DFT results

| compound | symmetry | system | functional | remark | result |
|---|---|---|---|---|---|
| Sr4SnS5 | R-3m | - | PET-MAD-S 1.6 (machine-learned potential) | without LO-TO splitting | highest Γ-point phonon frequency 284 cm⁻¹ |
| B5N4As | #82 | - | GFN1-xTB (tight binding) | without LO-TO splitting | highest Γ-point phonon frequency 1030 cm⁻¹ |
| Mg2PtCu | #139 | on the lattice of Mg2PtPd | DFT (r2SCAN) | - | basal-plane resistivity scaling figure of merit (ρ0λ) 9.199 10⁻¹⁶ Ω m²; c-axis resistivity–mean free path product 8.859 10⁻¹⁶ Ω m² |
| V2CPb | #194 | on the lattice of V2CSn | DFT (r2SCAN) | - | calculated bandgap energy 0.00 eV |
| SrO3 | Aea2 | +4.5% shear strain between [100] and [010] | DFT (PBEsol) | - | static dielectric constant 10.2 |
| ordered Ga0.5Al1.5NAs | #8 | - | DFT (r2SCAN) | - | electronic DOS in a window of about ±0.2 eV centered on the Fermi energy 0.018 states/eV per atom |
| InSiTe3 | P-31m | -2.4% uniaxial strain along [1-100] | vdW-DF2 | - | wavenumber of the lowest-lying optical phonon at the Brillouin zone centre (negative if imaginary) 31.11 cm⁻¹ |
| BaSeSO6 | #146 | - | DFT (LDA) | - | ΔEf -1.48 eV/atom |
| Cd5HgTe6 | #156 | - | DFT (PBEsol) | doubtful: the gap is so narrow that the bands may be inverted | hole eff. mass (directional harmonic avg.) 0.094 mₑ |
| Ga3AlPBi3 | #38 | - | DFT (LDA) | - | volume per atom 27.7 Å³ per atom |
| Na2GeBr4 | #65 | - | hybrid DFT (HSE06) | - | calculated minimum direct band gap 3.892 eV |
| InGeSbSe4 | R3m | +2.25% shear strain between [11-20] and [0001] | r²SCAN+rVV10 | - | wavenumber of the lowest-lying optical phonon at the Brillouin zone centre (negative if imaginary) 34.14 cm⁻¹ |